crystal & space group & method & result \\
\hline
Co2UGe2 & C2/m & r2SCAN & elastic constant (C11) 200 GPa; elastic constant (C12) 83.8 GPa; elastic constant (C13) 94.5 GPa; elastic constant (C22) 170 GPa; elastic constant (C23) 115 GPa; elastic constant (C33) 198 GPa \\
MnGeS4 & C2/m & r2SCAN+rVV10 & elastic constant (C46) -21.6 GPa \\
CoFe4Ge2 & R-3m & r2SCAN & elastic constant (C11) 247 GPa; elastic constant (C12) 101 GPa; elastic constant (C13) 88.5 GPa; elastic constant (C33) 219 GPa; elastic constant (C44) 58.4 GPa; elastic constant (C14) 19.9 GPa \\
AlV3 & P4/mmm & r2SCAN & elastic constant (C11) 244 GPa; elastic constant (C12) 98.3 GPa; elastic constant (C13) 88.4 GPa; elastic constant (C33) 215 GPa; elastic constant (C44) 101 GPa; elastic constant (C66) 102 GPa \\
BaMn2As2 & I4/mmm & r2SCAN & elastic constant (C11) 110 GPa; elastic constant (C12) 14.0 GPa; elastic constant (C13) 30.2 GPa; elastic constant (C33) 80.4 GPa; elastic constant (C44) 23.3 GPa; elastic constant (C66) 31.7 GPa \\
Ta5As4 & I4/m & r2SCAN & elastic constant (C16) 12.4 GPa \\
Ce(SO4)2·4H2O & Fddd & r2SCAN+rVV10 & elastic constant (C44) 17.0 GPa; elastic constant (C55) 4.7 GPa; elastic constant (C66) 29.9 GPa \\
Rh9Cr2V & P4/mmm & r2SCAN & elastic constant (C11) 379 GPa; elastic constant (C12) 172 GPa; elastic constant (C13) 173 GPa; elastic constant (C33) 375 GPa; elastic constant (C44) 185 GPa; elastic constant (C66) 191 GPa \\